Ti-doped InGaZnO4 (R3m, 25% of Ga sites substituted, 3.1×10²¹ cm⁻³), host crystal with unmixed Ga and Zn layers at its undoped r2SCAN lattice constants, regularly spaced neutral dopants, without spin-orbit effects by TASK on r2SCAN geometries (remark: not checked against measurements; dopant states pin the Fermi level, so the carrier count is an estimate) -> mean energy of the second-lowest minority-spin Ti d level in the conduction band (above the valence band edge) 5.24 eV, bottom of the second-lowest minority-spin Ti d level in the conduction band (above the valence band edge) 4.94 eV, top of the second-lowest minority-spin Ti d level in the conduction band (above the valence band edge) 5.56 eV, filling of the second-lowest minority-spin Ti d level in the conduction band 0.0 %, share on Ti of the second-lowest minority-spin Ti d level in the conduction band 78 %
Ti-doped InGaZnO4 (R3m, 25% of In sites substituted, 3.1×10²¹ cm⁻³), host crystal with unmixed Ga and Zn layers at its undoped r2SCAN lattice constants, regularly spaced neutral dopants, without spin-orbit effects by r2SCAN meta-GGA (remark: not checked against measurements; dopant states pin the Fermi level, so the carrier count is an estimate) -> mean energy of the second-lowest minority-spin Ti d level in the conduction band (above the valence band edge) 4.94 eV, bottom of the second-lowest minority-spin Ti d level in the conduction band (above the valence band edge) 3.82 eV, top of the second-lowest minority-spin Ti d level in the conduction band (above the valence band edge) 6.87 eV, filling of the second-lowest minority-spin Ti d level in the conduction band 0.0 %, share on Ti of the second-lowest minority-spin Ti d level in the conduction band 61 %